DFT (r2SCAN) predicts that BaMg2MnH8 (P42/mmc) has a formation energy of -0.37 eV per atom.
DFT (r2SCAN) gives KScCu2P2 (P-3m1) a formation energy of -0.80 eV per atom.
r2SCAN+rVV10 gives Ba2 Br2 Cd1 O2 (C2/m) a formation energy of -2.34 eV per atom.
DFT (r2SCAN) gives As3 Si3 Ti10 (P-62m) a formation energy of -0.89 eV per atom.
DFT (r2SCAN) predicts that Cr4As3P (Pmm2) has a formation energy of -0.44 eV per atom.
DFT (r2SCAN) gives Cr1 Mg1 Pt6 (P4/mmm) a formation energy of -0.48 eV per atom.
r2SCAN+rVV10 predicts that CH6GeI3N3 (P21/c) has a formation energy of -0.36 eV per atom.
r2SCAN+rVV10 gives Gd1 Ge1 K1 Se4 (P2_1) a formation energy of -1.30 eV per atom.